First-principles data

Task: estimate the PET-OMAD-S+D3(BJ) (machine-learned potential) result for ScAs3Se4Te2 (space group Cm).
Answer: enthalpy of formation -0.42 eV per atom